Calculated properties

Formula; Symmetry; Case; Method; Result
copper aluminum phosphide Cu₅AlP; P4/mmm; -; HSE12s; electronic density of states near the Fermi level (within about 0.4 eV) 0.229 states/eV per atom
Ru₂Ni₃Al₅ intermetallic; Cmmm; (100) surface, 6.1 Å film; r2SCAN; workfunction 4.84 eV